DFT results

1. freestanding (001)-oriented ZrO2 thin film 6 cation layers thick, cut from the ferroelectric orthorhombic Pca2_1 phase, c-axis polarization, per 27 Å² cell: 1 extra NH2⁻ on the positive side, 1 extra H⁺ on the negative side: PBEsol on r²SCAN+rVV10 geometries (remark: not checked against measurements; rough, as the bare film leaves this phase) energy change from the bare film (per pair of charges put on the faces, taking up NH3, negative if favorable) -0.825 eV
2. unsupported 8-cation-layer Hf0.5Zr0.5O2 (112) slab cleaved from the tetragonal P42/nmc phase, hkl for a 3.6 × 3.6 × 5.2 Å cell, Hf/Zr planes alternating, 1 × (O → NH) per face per 37 Å²: r²SCAN+rVV10 (remark: not checked against measurements; it may have no barrier to the lower form; rough, as the bare film leaves this phase; only metastable) energy change from the bare film (per O replaced by NH, taking up NH3 and giving off H2O, negative if favorable) 1.413 eV